Computed values

Formula, Case, Method, Remark, Initial-state O 1s core-level binding energy shift relative to the O average in the defect-free film [eV], Initial-state ΔBE(O 1s) vs. the same atom without the defect [eV]
amorphous oxide with a metal composition of In:Ga:Zn = 5:1:3, "O atom (bonded to 2 In and 1 Zn; 3.08 Å from the defect) at an O vacancy (charge +2; the missing O was bonded to 2 In and 2 Zn; nearest metals Zn at 2.4 Å, In at 2.6 Å, Zn at 2.6 Å, In at 2.7 Å and In at 3.3 Å)", r²SCAN, "not checked against measurements; a learned potential made the glass; includes a lasting rearrangement of the glass; without the cell's charged background, about 0.2 eV higher per unit of positive charge; with the core hole its sign may differ", 0.19, 0.07
In-Ga-O in the amorphous phase (In:Ga at. ratio 2:1), "O atom (bonded to 2 In and 1 Ga; 3.55 Å from the defect) at an O vacancy holding one H (charge +1; as H on metal; the missing O was bonded to 2 In and 1 Ga; nearest metals Ga at 2.0 Å, In at 2.1 Å, In at 2.2 Å, In at 3.4 Å and In at 3.6 Å)", r²SCAN, "not checked against measurements; a learned potential made the glass; includes a lasting rearrangement of the glass; without the cell's charged background, about 0.2 eV higher per unit of positive charge; with the core hole its sign may differ", -0.02, 0.08
amorphous oxide with a metal composition of In:Ga:Zn = 3:2:1, "O atom (bonded to 3 In; 2.64 Å from the defect) at interstitial H (charge -1; as H on metal; nearest metals Zn at 1.6 Å, In at 1.9 Å, In at 2.8 Å, Ga at 3.1 Å and In at 3.4 Å)", r²SCAN, "not checked against measurements; a learned potential made the glass; usually not the lowest form at this charge; includes a lasting rearrangement of the glass; without the cell's charged background, about 0.2 eV higher per unit of positive charge; with the core hole its sign may differ", -0.46, -0.09
a-Ga2O3, "O atom (bonded to 3 Ga; 3.09 Å from the defect) at an O vacancy (charge +2; the missing O was bonded to 3 Ga; nearest metals Ga at 2.4 Å, Ga at 2.5 Å, Ga at 2.7 Å, Ga at 3.1 Å and Ga at 3.7 Å)", r²SCAN, "not checked against measurements; a learned potential made the glass; includes a lasting rearrangement of the glass; without the cell's charged background, about 0.2 eV higher per unit of positive charge; with the core hole its sign may differ", 0.58, 0.11